DFT results

We ran DFT-r2SCAN on the Ni-Pd-Cu compound NiPd2Cu [No. 166] and found that its enthalpy of formation is -0.01 eV/atom.